At the r2SCAN+rVV10 level, a free-standing (110) film of 4 cation layers cut from α-PbO2-type (Pbcn) TiO2 (indexed on a 4.5 × 5.5 × 4.9 Å cell, with 2 H2O taken up on each face per 35 Å² cell) (remark: not checked against measurements; these methods wrongly put other TiO2 phases below rutile) shows an energy with respect to bulk rutile (P42/mnm) and gas-phase H2O at 0 K of -43.9 meV per cation and an E_rel of the parent bulk (ref. bulk rutile, P42/mnm) of -26.6 meV per cation.
At the LDA on r2SCAN+rVV10 geometries level, an isolated GeO2(100) slab of 6 cation planes built from the α-PbO2-like Pbcn phase (indexed in a 4.3 × 5.3 × 4.8 Å basis, double-sided H2O adsorption, 3 per side per 25 Å² cell) (remark: not checked against measurements) shows an energy with respect to bulk rutile (P42/mnm) and gas-phase H2O at 0 K of -256.1 meV per cation and an E_rel of the parent bulk (ref. bulk rutile, P42/mnm) of 91.3 meV per cation.